Calculated properties

1. amorphous Ga-Zn mixed oxide with a molar Ga-to-Zn ratio of 5:1, Ga atom (neighbours O at 1.83, 1.90, 2.06 and 2.10 Å; nearest metal Ga at 2.76 Å; 1.48 Å from the defect) with the most spin in its sphere at an O vacancy (charge +1; the missing O was bonded to 3 Ga; nearest metals Ga at 1.5 Å, Ga at 1.9 Å, Ga at 2.2 Å, Ga at 3.2 Å and Ga at 3.6 Å): HSE06 on r2SCAN geometries (remark: not checked against measurements; a learned potential made the glass; this method's Ga and In couplings were 30 to 70% too small in two measured radicals; the isotropic part lacks core polarization; this form is never the stable one in HSE06) a<sub>iso</sub> for ⁶⁹Ga 1527 MHz, smallest-magnitude principal value of the ⁶⁹Ga hyperfine tensor 1476 MHz, ⁶⁹Ga hyperfine coupling A<sub>yy</sub> (intermediate-magnitude principal value) 1479 MHz, principal ⁶⁹Ga HFCC (largest in magnitude) 1625 MHz
2. amorphous form of InGaZnO<sub>4</sub>, Ga atom (neighbours O at 1.84, 1.85, 1.88 and 1.88 Å; H at 2.18 Å; nearest metal Zn at 2.85 Å; 2.18 Å from the defect) at interstitial H (charge 0; as H on metal; nearest metals Zn at 1.7 Å, Ga at 2.2 Å, Zn at 2.8 Å, Ga at 2.8 Å and Ga at 3.0 Å): LAK on r2SCAN geometries (remark: a learned potential made the glass; the isotropic part lacks core polarization; this form is never the stable one in HSE06) a<sub>iso</sub> for ⁶⁹Ga -73.2 MHz, smallest-magnitude principal value of the ⁶⁹Ga hyperfine tensor -67.3 MHz, ⁶⁹Ga hyperfine coupling A<sub>yy</sub> (intermediate-magnitude principal value) -75.3 MHz, principal ⁶⁹Ga HFCC (largest in magnitude) -76.9 MHz
3. amorphous In-Ga-Zn-O (In:Ga:Zn = 1:4:1), Ga atom (neighbours O at 1.90, 1.90, 1.94, 1.95 and 1.95 Å; nearest metal Ga at 2.89 Å; 4.53 Å from the defect) at an O vacancy (charge +1; the missing O was bonded to 1 In, 2 Ga and 1 Zn; nearest metals Ga at 1.7 Å, Zn at 2.0 Å, Ga at 2.3 Å, In at 2.4 Å and Ga at 3.5 Å): LAK on r2SCAN geometries (remark: not checked against measurements; a learned potential made the glass; the isotropic part lacks core polarization; this form is never the stable one in HSE06) a<sub>iso</sub> for ⁶⁹Ga 56.1 MHz, smallest-magnitude principal value of the ⁶⁹Ga hyperfine tensor 53.4 MHz, ⁶⁹Ga hyperfine coupling A<sub>yy</sub> (intermediate-magnitude principal value) 53.6 MHz, principal ⁶⁹Ga HFCC (largest in magnitude) 61.3 MHz
4. amorphous In-Ga-Zn-O (In:Ga:Zn = 1:3:6), Ga atom (neighbours O at 1.78, 1.80 and 1.86 Å; nearest metal Zn at 2.88 Å; 1.83 Å from the defect) at an O vacancy (charge +1; the missing O was bonded to 1 Ga and 3 Zn; nearest metals Ga at 1.8 Å, Zn at 1.9 Å, Zn at 2.1 Å, Zn at 2.6 Å and Ga at 3.1 Å): LAK on r2SCAN geometries (remark: not checked against measurements; a learned potential made the glass; the isotropic part lacks core polarization; this form is never the stable one in HSE06) a<sub>iso</sub> for ⁶⁹Ga 542 MHz, smallest-magnitude principal value of the ⁶⁹Ga hyperfine tensor 494 MHz, ⁶⁹Ga hyperfine coupling A<sub>yy</sub> (intermediate-magnitude principal value) 502 MHz, principal ⁶⁹Ga HFCC (largest in magnitude) 631 MHz
5. amorphous Ga-Zn mixed oxide with a molar Ga-to-Zn ratio of 2:1, Ga atom (neighbours O at 1.81, 1.82, 1.85 and 1.91 Å; nearest metal Zn at 3.08 Å; 3.66 Å from the defect) at an O vacancy (charge +1; the missing O was bonded to 1 Ga and 2 Zn; nearest metals Zn at 1.5 Å, Ga at 2.0 Å, Zn at 2.8 Å, Ga at 3.0 Å and Zn at 3.1 Å): LAK on r2SCAN geometries (remark: not checked against measurements; a learned potential made the glass; the isotropic part lacks core polarization; this form is never the stable one in HSE06) a<sub>iso</sub> for ⁶⁹Ga 42.3 MHz, smallest-magnitude principal value of the ⁶⁹Ga hyperfine tensor 39.7 MHz, ⁶⁹Ga hyperfine coupling A<sub>yy</sub> (intermediate-magnitude principal value) 40.1 MHz, principal ⁶⁹Ga HFCC (largest in magnitude) 47.1 MHz
6. amorphous form of Ga<sub>2</sub>O<sub>3</sub>, Ga atom (neighbours O at 1.84, 1.87, 1.91, 2.05 and 2.08 Å; nearest metal Ga at 2.97 Å; 3.73 Å from the defect) at an O vacancy (charge +1; the missing O was bonded to 3 Ga; nearest metals Ga at 1.7 Å, Ga at 1.7 Å, Ga at 1.8 Å, Ga at 3.7 Å and Ga at 3.7 Å): LAK on r2SCAN geometries (remark: not checked against measurements; a learned potential made the glass; the isotropic part lacks core polarization; this form is never the stable one in HSE06) a<sub>iso</sub> for ⁶⁹Ga 42.6 MHz, smallest-magnitude principal value of the ⁶⁹Ga hyperfine tensor 38.1 MHz, ⁶⁹Ga hyperfine coupling A<sub>yy</sub> (intermediate-magnitude principal value) 38.3 MHz, principal ⁶⁹Ga HFCC (largest in magnitude) 51.3 MHz
7. amorphous Ga-Zn mixed oxide with a molar Ga-to-Zn ratio of 1:1, Ga atom (neighbours O at 1.86, 1.88 and 1.94 Å; nearest metal Zn at 2.77 Å; 3.88 Å from the defect) with the most spin in its sphere at an O vacancy holding one H (charge 0; as H on metal; the missing O was bonded to 1 Ga and 3 Zn; nearest metals Zn at 2.0 Å, Zn at 2.0 Å, Ga at 2.0 Å, Zn at 2.1 Å and Zn at 3.6 Å): HSE06 on r2SCAN geometries (remark: not checked against measurements; a learned potential made the glass; this method's Ga and In couplings were 30 to 70% too small in two measured radicals; the isotropic part lacks core polarization; this form is never the stable one in HSE06) a<sub>iso</sub> for ⁶⁹Ga 2020 MHz, smallest-magnitude principal value of the ⁶⁹Ga hyperfine tensor 1953 MHz, ⁶⁹Ga hyperfine coupling A<sub>yy</sub> (intermediate-magnitude principal value) 1958 MHz, principal ⁶⁹Ga HFCC (largest in magnitude) 2150 MHz
8. amorphous In-Ga-Zn-O (In:Ga:Zn = 1:1:4), Ga atom (neighbours O at 1.82, 1.84, 1.87 and 1.93 Å; nearest metal Zn at 2.98 Å; 4.17 Å from the defect) at an O vacancy (charge +1; the missing O was bonded to 1 In, 1 Ga and 1 Zn; nearest metals Ga at 1.7 Å, In at 2.1 Å, Zn at 2.4 Å, In at 3.5 Å and In at 3.5 Å): LAK on r2SCAN geometries (remark: not checked against measurements; a learned potential made the glass; it may ionize in a larger cell; the isotropic part lacks core polarization; this form is never the stable one in HSE06) a<sub>iso</sub> for ⁶⁹Ga 56.3 MHz, smallest-magnitude principal value of the ⁶⁹Ga hyperfine tensor 53.5 MHz, ⁶⁹Ga hyperfine coupling A<sub>yy</sub> (intermediate-magnitude principal value) 53.7 MHz, principal ⁶⁹Ga HFCC (largest in magnitude) 61.7 MHz
9. amorphous In-Ga-Zn-O (In:Ga:Zn = 1:3:2), Ga atom (neighbours O at 1.81, 1.83 and 1.84 Å; nearest metal Ga at 2.77 Å; 1.84 Å from the defect) with the most spin in its sphere at an O vacancy (charge +1; the missing O was bonded to 1 In and 2 Ga; nearest metals Ga at 1.8 Å, Ga at 1.8 Å, In at 2.5 Å, Ga at 3.0 Å and Zn at 3.2 Å): LAK on r2SCAN geometries (remark: not checked against measurements; a learned potential made the glass; the isotropic part lacks core polarization; this form is never the stable one in HSE06) a<sub>iso</sub> for ⁶⁹Ga 968 MHz, smallest-magnitude principal value of the ⁶⁹Ga hyperfine tensor 896 MHz, ⁶⁹Ga hyperfine coupling A<sub>yy</sub> (intermediate-magnitude principal value) 903 MHz, principal ⁶⁹Ga HFCC (largest in magnitude) 1105 MHz
10. amorphous In-Ga oxide (In:Ga = 1:5), Ga atom (neighbours O at 1.88, 1.94, 1.95 and 2.31 Å; nearest metal In at 2.93 Å; 1.95 Å from the defect) with the most spin in its sphere at an O vacancy holding one H (charge 0; as H on metal; the missing O was bonded to 1 In and 2 Ga; nearest metals Ga at 1.9 Å, In at 2.1 Å, Ga at 2.1 Å, Ga at 3.1 Å and Ga at 3.6 Å): HSE06 on r2SCAN geometries (remark: not checked against measurements; a learned potential made the glass; this method's Ga and In couplings were 30 to 70% too small in two measured radicals; the isotropic part lacks core polarization; this form is never the stable one in HSE06) a<sub>iso</sub> for ⁶⁹Ga 2272 MHz, smallest-magnitude principal value of the ⁶⁹Ga hyperfine tensor 2214 MHz, ⁶⁹Ga hyperfine coupling A<sub>yy</sub> (intermediate-magnitude principal value) 2215 MHz, principal ⁶⁹Ga HFCC (largest in magnitude) 2386 MHz